Calculated properties

ZnO (wurtzite), Li content 8.33% and Ga content 8.33% of cation sites, stress-free, one quasi-random Zn40Li4Ga4O48 cell | r2SCAN+rVV10 | O effective coordination number 3.9 | average bond length of O 1.952 angstrom
P21/c monoclinic phase of Hf₀.₅Zr₀.₅O₂ with Pb dopants at 9.38% of cation sites and charge-neutralizing O vacancies at 4.69% of sites, stress-free, one quasi-random Zr15Hf14Pb3O61 cell | r2SCAN+rVV10 | O effective coordination number 3.2 | average bond length of O 2.131 angstrom